DFT results

Q: What does HISS give for RbCdGeAs₂(010) (space group No. 2) (15.6 Å thin film)?
A: The E_vac − E_CBM is 2.4 eV.

Q: What does DFT-HSE06 give for the (11-20) surface of MgCu2Se2 (space group R-3m) (3.9 Å film)?
A: The E_vac − E_CBM is 3.2 eV.

Task: estimate the DFT-PBEsol result for AuBiO₂(001) (space group No. 11) (11.8 Å thin film).
Answer: E_vac − E_CBM 3.4 eV

Q: What does PBE0@PBE give for a neutral selenium antisite on the tellurium site (site 1 of 4) in a sheet of BiSbTe₂Se (supercell size: 20 atoms) (remark: doubtful)?
A: The E_vac − E_CBM is 4.3 eV.

Q: What does DFT-HSE06 give for BSi₂P(110) (space group No. 122) (15.8 Å thin film)?
A: The E_vac − E_CBM is 4.8 eV.

Task: estimate the optB88-vdW result for trilithium niobate(100) (space group No. 139) (10.2 Å thin film).
Answer: E_vac − E_CBM 5.0 eV

Task: estimate the DFT-r2SCAN result for CsAu₂P(010) (space group No. 63) (14.4 Å thin film).
Answer: E_vac − E_CBM 2.0 eV

Task: estimate the DFT-HSE06 result for the (10-10) surface of Cs3ClBr2 (space group P-3m1) (4.3 Å film).
Answer: E_vac − E_CBM 1.4 eV